Simulation summary

[r2SCAN+U+rVV10] CuSeO4 [Pnma, orthorhombic]: theoretical density = 4.73 g cm⁻³, signed distance to the hull of all other phases (positive above) = -58 meV/atom
[r²SCAN] Nb3Mn3BeSi2 [P-62m, hexagonal]: B0 = 160 GPa
[HSE] MgIr2Zn5 [Amm2]: calculated band gap Eg = 0.00 eV
[r2SCAN+U] TlFeO2 [P21]: magnetization allowing for noncollinear spins = 0.00 T, net magnetisation per magnetic atom with non-collinear spins allowed = 0.00 Bohr magnetons
[r2SCAN+rVV10] La2PdAgBi4 [Pccm, orthorhombic]: theoretical density = 10.04 g cm⁻³, E_coh per atom = 4.02 eV atom⁻¹, total DOS at the Fermi energy = 0.471 per eV per atom
[r²SCAN] LaPtNbO6 [Pc, monoclinic]: V/N = 12.9 Å³/atom
[r2SCAN+rVV10] Th4AuAs3 [R-3m, rhombohedral]: formation energy = -1.32 eV atom⁻¹
[r2SCAN+DMFT at 600 K, paramagnetic] Nb8V3N12 [R-3m, rhombohedral], double counting: following, bands: r2scan, kelvin: 600: calculated paramagnetic-phase band gap from dynamical mean-field theory = 0.0 eV, maximum DMFT instantaneous local moment √⟨m_z²⟩ = 1.81 Bohr magnetons
[AFQMC on the volume (against r2SCAN)] GeSe [P213, cubic]: AFQMC volume correction = 1.2 %
[r2SCAN+rVV10] ScVWO7 [R-3m, rhombohedral]: theoretical density = 4.52 g cm⁻³, signed distance to the hull of all other phases (positive above) = 94 meV/atom, E_coh per atom = 6.50 eV atom⁻¹
[r2SCAN+U] Mo3O8 [P21/c]: largest atomic magnetic moment = 1.03 Bohr magnetons, Js = 0.00 T, ferromagnetic stabilization energy relative to the lowest competing magnetic order = -11 meV per magnetic atom
[r2SCAN+D4] As2TeSe2 [R3m, rhombohedral]: net magnetic moment μ = 0.00 Bohr magnetons per atom
[r²SCAN] Al2SnSi2 [P3]: theoretical density = 3.56 g cm⁻³, signed distance to the hull of all other phases (positive above) = 109 meV/atom, E_coh per atom = 3.85 eV atom⁻¹, total DOS at the Fermi energy = 0.24 per eV per atom
[the RPA on the spins' coupling (on r2SCAN+U's orbitals)] CuOsO3 [C2/m, monoclinic]: RPA energy difference ΔE = E(AFM) − E(FM) = -301 meV per magnetic atom
[r²SCAN] Be2Al6O11 [P-1]: formation energy = -3.17 eV atom⁻¹
[r²SCAN] CaRu2O5 [Immm]: theoretical density = 6.37 g cm⁻³, signed distance to the hull of all other phases (positive above) = 288 meV/atom, E_coh per atom = 5.07 eV atom⁻¹, total DOS at the Fermi energy = 0.32 per eV per atom